interstitial N in a stack of orthorhombic Hf0.5Zr0.5O2 between TiN(111) electrodes with 5.6 more O per nm², 1.5 Å from the electrode's outer plane at interface 1, 6.3×10¹³ per cm² by PBEsol (remark: one site in one model; the defect moves or rebonds away from this site; not checked against measurements) → E_form (EF = electrode Fermi level, μ referenced to molecular N2) -2.69 eV
O replacing N in the TaN(001) / a-HfO2 / TaN(001) stack with 4.8 O atoms per nm² in excess, at interface 1, 0.9 Å away from the last atomic plane of the electrode, bonded to 1×Hf and 5×Ta, 8.0×10¹³ cm⁻² by r2SCAN (remark: one site in one model; not checked against measurements) → formation energy at the metal gate Fermi level, chemical potentials from O2 and N2 molecules -1.61 eV
interstitial O in a stack of orthorhombic Hf0.5Zr0.5O2 between W(001) electrodes with 6.0 more O per nm², 7.1 Å from the electrode's outer plane at interface 1, in the orthorhombic Hf0.5Zr0.5O2, 7.5×10¹³ per cm² by HSE06 (remark: one site in one model; the defect moves or rebonds away from this site; includes a wider rearrangement of the stack; a lone defect's would differ; only one void was searched; not checked against measurements) → E_form (EF = electrode Fermi level, μ referenced to molecular O2) -3.91 eV
substitutional N_O in the TiN(001)-electrode/a-Al2O3/TiN(001)-electrode stack, at interface 1, 2.1 Å away from the last atomic plane of the electrode, bonded to 3×Al and 1×Ti, 8.6×10¹³ cm⁻² by r2SCAN (remark: one site in one model; includes a wider rearrangement of the stack; not checked against measurements) → formation energy at the metal gate Fermi level, chemical potentials from N2 and O2 molecules 2.81 eV
H_i in the Mo(110)-electrode/amorphous SiO2/Mo(110)-electrode stack with 1.8 nm⁻² of excess O, at a depth of 3.8 Å into the electrode from interface 1, 8.9×10¹³ cm⁻² by HSE06 (remark: one site in one model; includes a wider rearrangement of the stack; not checked against measurements) → E_form (EF = electrode Fermi level, μ referenced to molecular H2) 0.26 eV
H on O's site in a stack of monoclinic HfO2(010) between TiN(001) electrodes, 1.8 Å from the electrode's outer plane at interface 1, at a site bonded to 3 Hf + 1 Ti, 9.4×10¹³ per cm² by HSE06 (remark: one site in one model; not checked against measurements) → formation energy at the metal gate Fermi level, chemical potentials from H2 and O2 molecules 5.06 eV
an O vacancy in a stack of amorphous Al2O3 between TaN(001) electrodes with 4.8 more O per nm², 2.0 Å from the electrode's outer plane at interface 1, at a site bonded to 2 Al + 1 Ta, 8.0×10¹³ per cm² by r2SCAN (remark: one site in one model; includes another atom's leaving its site; includes a wider rearrangement of the stack; not checked against measurements) → E_form (EF = electrode Fermi level, μ referenced to molecular O2) 5.31 eV, reaction energy for O scavenging from this site by the electrode, interstitial incorporation in its interior (negative = exothermic) 4.32 eV, relocation energy of oxygen from this site to the nearest interface (negative if favorable) 2.41 eV
an O vacancy in a stack of amorphous SiO2 between TaN(001) electrodes with 4.0 more O per nm², 5.9 Å from the electrode's outer plane at interface 1, in the amorphous SiO2, at a site bonded to 2 Si, 8.0×10¹³ per cm² by LAK (remark: one site in one model; not checked against measurements) → E_form (EF = electrode Fermi level, μ referenced to molecular O2) 5.68 eV, relocation energy of oxygen from this site to the nearest interface (negative if favorable) 1.80 eV
a C vacancy in a stack of amorphous HfO2 between Ti3AlC(001) electrodes, 2.0 Å inside the electrode from interface 1, at a site bonded to 6 Ti, 7.2×10¹³ per cm² by PBEsol (remark: one site in one model; not checked against measurements) → formation energy at the electrode's Fermi level (against graphite) 2.57 eV
Al at Ti's lattice site in an m-ZrO2(010) stack between TiN(001) electrodes, excess O 5.5 nm⁻², at interface 1, 1.0 Å away from the last atomic plane of the electrode, bonded to 5×N and 1×O, 9.2×10¹³ cm⁻² by HSE06 (remark: one site in one model; the defect moves or rebonds away from this site; a hybrid's energy for a metal is a doubtful reference; not checked against measurements) → formation enthalpy at the electrode's Fermi energy, relative to fcc Al and hcp Ti metals 1.43 eV
oxygen vacancy in a metal-insulator-metal structure with amorphous SiO2 and Pt(111) electrodes, amorphous SiO2 region, 10.5 Å away from the last atomic plane of the electrode at interface 2, bonded to 2×Si, 9.9×10¹³ cm⁻² by r2SCAN (remark: one site in one model; not checked against measurements) → E_form (EF = electrode Fermi level, μ referenced to molecular O2) 5.80 eV, reaction energy for O scavenging from this site by the electrode, interstitial incorporation in its interior (negative = exothermic) 6.55 eV, relocation energy of oxygen from this site to the nearest interface (negative if favorable) 4.49 eV
interstitial O in an amorphous SiO2 stack with Ru(0001) electrodes on both sides and 1.1 extra O per nm², 1.1 Å from the outermost atomic plane of the electrode at interface 2, 10.5×10¹³ cm⁻² by LAK (remark: one site in one model; not checked against measurements) → E_form (EF = electrode Fermi level, μ referenced to molecular O2) -2.87 eV